Calculated properties

## Ni2Si on CdZnTe2(110)
r2SCAN results
areal energy density of the interface: 1.41 J/m²

## tetragonal Rh2CdSi (rhodium cadmium silicide) (space group No. 123)
r2SCAN results
magnetic moment: 0.00 Bohr magnetons per atom

## P42/mnm MoO2(101) on P4/mmm TiAlN2(001) [rock salt (100)]
r2SCAN+rVV10 results
interface separation energy: 3.29 J/m²
minimum distance across the interface d_min: 1.89 Å

## perovskite GdScO3(001)/tetragonal InGaP2(100) [zincblende (110)]
r2SCAN+rVV10 with HSE06 band edges results
remark: 4f levels left out
valence band offset of GdScO3 with respect to InGaP2: -2.39 eV
conduction band offset of GdScO3 with respect to InGaP2: 2.12 eV

## fcc Ag(100)/perovskite PrScO3(101) junction, fit 3
r2SCAN+rVV10 results
minimum distance across the interface d_min: 2.27 Å
interface dipole potential step ΔV: 1.19 eV

## tetragonal Fe3Pd4 intermetallic (space group No. 139)
r2SCAN results
heat of formation: -0.13 eV per atom

## orthorhombic Cu2SnTe3(010)/rhombohedral GeTe(11-20) junction
r2SCAN+rVV10 results
minimum distance across the interface d_min: 2.59 Å
interface dipole potential step ΔV: -0.215 eV

## MgGa2SnN4 (space group I-42m)
HSE06 results
calculated band-gap energy: 2.44 eV

## P-31c Ti3O(10-10) on Pmc21 AlGaN2(010) [wurtzite (10-10)]
r2SCAN+rVV10 results
remark: this method failed a lab check: work of separation
interface separation energy: 3.19 J/m²

## pyrochlore Ca2Nb2O7(110)/rhombohedral LaAlO3(11-20) junction
r2SCAN+rVV10 results
interface separation energy: 0.846 J/m²
minimum distance across the interface d_min: 1.89 Å
interface dipole potential step ΔV: -0.598 eV

## film of Bi(0001) on ZrO2(001) (baddeleyite type)
r2SCAN+rVV10 with HSE06 band edges results
Schottky barrier height for electrons: 1.67 eV

## vertical HgI2/MoSi2N4 heterostructure of monolayers
HSE06 with r2SCAN's spin-orbit shift results
calculated band gap of MoSi2N4: 2.40 eV
calculated band gap of HgI2: 2.56 eV

## R-3c AlF3(10-14) on R3m BaTiO3(11-20)
r2SCAN+rVV10 with HSE06 band edges results
valence band offset of AlF3 with respect to BaTiO3: -2.97 eV
conduction band offset of AlF3 with respect to BaTiO3: 4.11 eV

## α2-Ti3Al(0001)/hexagonal TaS2(0001) junction
r2SCAN+rVV10 results
interface separation energy: 3.02 J/m²
minimum distance across the interface d_min: 2.31 Å
contact potential difference V_CPD: -1.77 eV

## Fm-3m BaO(100) on P4mm BaTiO3(100)
r2SCAN+rVV10 results
interface separation energy: 3.09 J/m²
minimum distance across the interface d_min: 1.95 Å
interface dipole potential step ΔV: -3.05 eV

## junction between InGaAs (In content 87.5%) and In0.8125Ga0.1875As0.625P0.375, coherently strained to (001)-oriented InAs0.75P0.25
HSE06 + SOC results
conduction band offset of In0.8125Ga0.1875As0.625P0.375 with respect to In0.875Ga0.125As: 0.200 eV
valence band offset of In0.875Ga0.125As with respect to In0.8125Ga0.1875As0.625P0.375: 0.0660 eV
calculated band gap of In0.875Ga0.125As: 0.335 eV
calculated band gap of In0.8125Ga0.1875As0.625P0.375: 0.601 eV

## bcc Li(110)/rhombohedral B6As(10-11) junction
r2SCAN+rVV10 results
minimum distance across the interface d_min: 2.10 Å
interface dipole potential step ΔV: -1.33 eV

## R-3m Ba3V2O8(01-12) on Pbca PdS2(001)
r2SCAN+rVV10 with HSE06 band edges results
valence band offset of Ba3V2O8 with respect to PdS2: -1.81 eV
conduction band offset of Ba3V2O8 with respect to PdS2: 2.63 eV

## Fm-3m Rb2Se(111) on R-3m LiCoO2(0001)
r2SCAN+rVV10 with HSE06 band edges results
valence band offset of Rb2Se with respect to LiCoO2: 0.400 eV
conduction band offset of Rb2Se with respect to LiCoO2: -1.22 eV

## Fm-3m Co2FeAl(110) on Pm-3m LaCd(110)
r2SCAN+rVV10 results
interface separation energy: 2.80 J/m²
minimum distance across the interface d_min: 2.66 Å
contact potential difference V_CPD: 1.50 eV

## rhombohedral Hf2NiGa3 intermetallic (space group No. 166)
r2SCAN results
compression modulus: 145 GPa

## monoclinic Ni3Sn4(100)/tetragonal AgGaS2(110)
r2SCAN+rVV10 with HSE06 band edges results
remark: this method failed a lab check: a barrier's change between two metals on one substrate
Schottky barrier height for electrons: 1.08 eV
Schottky barrier height for holes: 1.19 eV

## P-6m2 NbN(10-11) on P-3m1 BaMg2P2(0001)
r2SCAN+rVV10 with HSE06 band edges results
remark: this method failed a lab check: a barrier's change between two metals on one substrate
Schottky barrier height for electrons: 0.0811 eV
Schottky barrier height for holes: 1.68 eV

## orthorhombic SrNbO3(100)/bcc W(100) junction, fit 3
r2SCAN+rVV10 results
interface separation energy: 3.58 J/m²
minimum distance across the interface d_min: 2.00 Å
contact potential difference V_CPD: -2.11 eV

## P63/mmc Os(0001) on Pmn21 Cu2MgSiS4(010)
r2SCAN+rVV10 results
minimum distance across the interface d_min: 2.44 Å
interface dipole potential step ΔV: 0.968 eV

## tetragonal Sn(100)/hexagonal La(0001) junction
r2SCAN+rVV10 results
interface separation energy: 2.03 J/m²
minimum distance across the interface d_min: 3.25 Å
contact potential difference V_CPD: 0.774 eV

## ZnTe(110)/HfSi2 interface
r2SCAN results
areal energy density of the interface: 0.661 J/m²

## orthorhombic MoO3(100)/orthorhombic Gd3NbO7(100) junction, fit 3
r2SCAN+rVV10 results
interface separation energy: 0.682 J/m²
minimum distance across the interface d_min: 2.40 Å
interface dipole potential step ΔV: 2.88 eV

## cubic BaTe(100)/cubic AlAs(100) junction
r2SCAN+rVV10 results
interface separation energy: 0.620 J/m²
minimum distance across the interface d_min: 2.69 Å
interface dipole potential step ΔV: -1.83 eV

## rhombohedral BaTiF6(01-12)/rhombohedral CaMgC2O6(10-14) junction
r2SCAN+rVV10 results
interface separation energy: 0.694 J/m²
minimum distance across the interface d_min: 2.13 Å
interface dipole potential step ΔV: -0.392 eV

## InAs/AlSb on InAs(110)
HSE06 + SOC results
conduction band offset of AlSb with respect to InAs: 1.34 eV
valence band offset of InAs with respect to AlSb: -0.277 eV
calculated band gap of InAs: 0.300 eV
calculated band gap of AlSb: 1.36 eV
experiment: the interface of AlSb with InAs: conduction band offset = 1.3 eV (AlSb's edge is the higher), valence band offset = 0.13 eV (AlSb's edge is the higher, (001) face)

## fcc Rh(100)/tetragonal Ba4Sb2O(001) junction
r2SCAN+rVV10 results
remark: this method failed a lab check: work of separation
interface separation energy: 2.00 J/m²